Computed values

crystal  symmetry  theory  result
rhombohedral Sn3CdCu2S8  R-3m  r2SCAN with spin–orbit coupling  spin splitting of the valence band 0.00 meV; linear spin-splitting coefficient for holes 0.00 eV Å; conduction band spin-splitting energy 0.00 meV; spin-splitting coefficient α for conduction electrons 0.00 eV Å
tetragonal RhNiSc2  P4/mmm  r2SCAN  optical absorption per unit volume of a small spherical particle in water between 400 and 700 nm 21 μm²/μm³; optical absorption per unit volume of a small spherical particle in water between 700 and 1350 nm 7.3 μm²/μm³
monoclinic Sc2MnRb2S6  C2/m  HSE06  computed energy band gap 1.22 eV
orthorhombic Al13Zn3  Amm2  r2SCAN  DOS at E_F 0.32 per eV per atom